* InGaZnO4 in P2/m, N on O's site, Ga and Zn ordered in rows, charge 0, spin 1/2, on the O site with 2 Ga and 2 Zn at a mean 2.03 Å, about Cs symmetry, nucleus: Ga with 4 O at 1.87 to 2.20 Å and 1 N at 1.92 Å, 1.92 Å from the atom with the most spin, mean of 2 alike: DFT-HSE06 (remark: the sign means little, as η is near 1) CQ(⁶⁹Ga) 19.7 MHz, asymmetry of the EFG tensor 0.95
* monoclinic Ga2O3, V_Ga center, charge -1, spin 1, on the Ga site with 4 O at a mean 1.84 Å, about C2h symmetry, nucleus: Ga with 6 O at 1.93 to 2.10 Å, 3.47 Å from the atom with the most spin, mean of 2 alike: DFT-HSE06 CQ(⁶⁹Ga) 12.8 MHz, asymmetry of the EFG tensor 0.12, spin-up minus spin-down electron count in the atom's Voronoi cell -0.001 electrons